C10H9Cl3IO4S4 (#2); r2SCAN+rVV10; formation enthalpy -0.02 eV per atom
Ti4CON2 (#10); HSE06 hybrid DFT; theoretical E_gap 0.00 eV
CaTi3O(PO4)3 (#11); r2SCAN+U; average Ca Bader charge 1.69 e; average Ti Bader charge 2.13 e; average P Bader charge 3.89 e; average O Bader charge -1.52 e
SrGa3Cr9O19 (#194); HSE06 hybrid DFT; largest unsigned sphere-projected magnetic moment among chromium sites 2.45 μB